## PbSrTiZrO<sub>6</sub> (space group F-43m)
PBE results
remark: doubtful
hole mass (harmonic mean over directions): 1.456 m_e

## ZrSn<sub>3</sub>S<sub>4</sub>Se<sub>4</sub>, isolated sheet
PBE results
remark: doubtful: the gap is so narrow that the bands may be inverted
hole mass (harmonic mean over directions): 0.330 m_e

## Ge<sub>3</sub>Sn<sub>3</sub>N<sub>8</sub> (space group P-6)
PBE results
remark: doubtful
hole mass (harmonic mean over directions): 1.903 m_e

## ZrTiSn<sub>2</sub>S<sub>8</sub> (space group C2/m)
r2SCAN results
remark: doubtful
hole mass (harmonic mean over directions): 0.432 m_e

## GaTaO<sub>4</sub> (space group Cmc2<sub>1</sub>), +2% biaxial strain in (010), no Poisson relaxation
PBE results
remark: doubtful
hole mass (harmonic mean over directions): 1.524 m_e

## fluorite TiO<sub>2</sub> (space group Fm-3m)
PBEsol results
hole mass (harmonic mean over directions): 0.570 m_e
experiment: TiO2 (anatase, I41/amd): hole mass = 0.8 m_e (298 K)

## Ba<sub>2</sub>LiScO<sub>4</sub> (space group P4/mmm), (001) plane strained biaxially by +0.5%
RPBE results
hole mass (harmonic mean over directions): 0.991 m_e

## GeSi<sub>2</sub> (space group C2/m), uniaxial strain ε = +3% along [100]
PBE results
remark: doubtful: the gap is so narrow that the bands may be inverted
hole mass (harmonic mean over directions): 0.166 m_e

## Pd3P2S8 (space group P-3m1), -3% uniaxial strain along [1-100]
GLLB-SC results
hole mass (harmonic mean over directions): 1.458 m_e

## Ta<sub>2</sub>NbSbO<sub>10</sub> (space group Pm)
PBE results
remark: doubtful
hole mass (harmonic mean over directions): 1.794 m_e

## Hf<sub>3</sub>SnO<sub>8</sub> (space group P4/mmm)
PBE results
hole mass (harmonic mean over directions): 0.871 m_e

## ScGa<sub>2</sub>AlO<sub>6</sub> (space group R3), (0001) plane strained biaxially by -1.5%
MS2 results
remark: doubtful
hole mass (harmonic mean over directions): 2.017 m_e

## rhombohedral Al<sub>4</sub>C<sub>3</sub>, (0001) plane strained biaxially by -1.5%
LDA results
hole mass (harmonic mean over directions): 0.826 m_e
energy relative to the unstrained cell: 7.365 meV/atom
mean in-plane stress, positive in tension: -7.329 GPa

## TiWO<sub>5</sub> (space group Pmn2<sub>1</sub>), +1.5% biaxial strain in (100), no Poisson relaxation
PBE results
hole mass (harmonic mean over directions): 2.500 m_e
energy relative to the unstrained cell: 4.365 meV/atom
mean in-plane stress, positive in tension: 3.664 GPa

## Pb<sub>2</sub>ZrTiO<sub>6</sub> (space group P4mm), uniaxial [100] strain of +2%, laterally clamped
PBE results
remark: doubtful
hole mass (harmonic mean over directions): 0.591 m_e

## Pb<sub>2</sub>SbCl (space group P3m1)
r2SCAN results
hole mass (harmonic mean over directions): 0.988 m_e